Simulation summary

alpha-quartz germania (P3_121), complex of F incorporated on the O sublattice and F incorporated on the O sublattice, charge -1, spin 1/2, about C1 symmetry, nucleus: F with 1 Ge at 1.73 Å, part of the defect, 2.58 Å from the atom with the most spin; r²SCAN on HSE06 geometries (remark: this charge is never the stable one; in a test radical the isotropic part was over 25% off the all-electron value); ¹⁹F isotropic hfc constant 371 MHz; ¹⁹F axial hyperfine parameter (A∥ − a_iso)/2 32.8 MHz
monoclinic zirconium dioxide, complex of F incorporated on the O sublattice and Ge incorporated on the Zr sublattice, charge 0, spin 1/2, on the O site with 3 Zr at a mean 2.09 Å, about C1 symmetry, nucleus: F with 2 Zr at 2.10 to 2.22 Å, part of the defect, 2.48 Å from the atom with the most spin; DD-PBE0 on HSE06 geometries (remark: this charge is never the stable one); ¹⁹F isotropic hfc constant 291 MHz; ¹⁹F axial hyperfine parameter (A∥ − a_iso)/2 41.8 MHz; local spin population from Voronoi analysis 0.041 electrons
4H-SiC (P63mc), Sc on Si's site next to interstitial F, 4H polytype, charge +1, spin 1/2, on the quasi-cubic site of Si, about Cs symmetry, nucleus: F with 1 C at 1.45 Å and 1 Sc at 1.88 Å, part of the defect, 2.48 Å from the atom with the most spin; HSE06 (remark: in a test radical the isotropic part was over 25% off the all-electron value); ¹⁹F isotropic hfc constant 94.9 MHz; ¹⁹F axial hyperfine parameter (A∥ − a_iso)/2 23.8 MHz
HZO (Pc), complex of F incorporated on the O sublattice and W incorporated on the Hf sublattice, polar orthorhombic phase, Hf and Zr in alternate (001) planes, charge +1, spin 1, on the O site with 2 Hf and 1 Zr at a mean 2.11 Å, about C1 symmetry, nucleus: F with 1 W at 2.14 Å, 1 Hf at 2.29 Å and 1 Zr at 2.31 Å, part of the defect, 2.14 Å from the atom with the most spin; HSE06 (remark: in a test radical the isotropic part was over 25% off the all-electron value); ¹⁹F isotropic hfc constant 9.41 MHz; ¹⁹F axial hyperfine parameter (A∥ − a_iso)/2 -11.8 MHz
alpha-aluminum oxide (R-3c), complex of F incorporated on the O sublattice and Zn incorporated on the Al sublattice, charge -1, spin 1/2, about C1 symmetry, nucleus: F with 2 Al at 1.75 to 2.10 Å and 1 Zn at 2.06 Å, part of the defect, 2.06 Å from the atom with the most spin; PBEsol on HSE06 geometries (remark: this charge is never the stable one; in a test radical the isotropic part was over 25% off the all-electron value); ¹⁹F isotropic hfc constant 1735 MHz; ¹⁹F axial hyperfine parameter (A∥ − a_iso)/2 138 MHz
rutile titania, complex of F incorporated on the O sublattice and F incorporated on the O sublattice, charge +1, spin 1/2, about C1 symmetry, nucleus: F with 3 Ti at 2.12 to 2.14 Å, part of the defect, 4.06 Å from the atom with the most spin; HSE06 (remark: this charge is never the stable one; in a test radical the isotropic part was over 25% off the all-electron value); ¹⁹F isotropic hfc constant -0.01 MHz; ¹⁹F axial hyperfine parameter (A∥ − a_iso)/2 0.83 MHz
monoclinic HfO2 (P21/c), Nb on Hf's site next to interstitial F, charge -2, spin 1, about C1 symmetry, nucleus: F with 3 Hf at 2.19 to 2.40 Å and 5 O at 2.28 to 2.51 Å, part of the defect, 3.26 Å from the atom with the most spin; r²SCAN on HSE06 geometries (remark: in a test radical the isotropic part was over 25% off the all-electron value); ¹⁹F isotropic hfc constant 2.37 MHz; ¹⁹F axial hyperfine parameter (A∥ − a_iso)/2 3.09 MHz